DFT results

junction between In0.6875Al0.3125As0.9375Sb0.0625 and Al0.6875In0.3125As, coherently strained to (001)-oriented InP; HSE06+SOC; conduction band offset Ec(In0.3125Al0.6875As) − Ec(In0.6875Al0.3125As0.9375Sb0.0625) 0.552 eV; valence band offset Ev(In0.6875Al0.3125As0.9375Sb0.0625) − Ev(In0.3125Al0.6875As) 0.293 eV; calculated band gap of In0.6875Al0.3125As0.9375Sb0.0625 0.864 eV; calculated band gap of Al0.6875In0.3125As 1.71 eV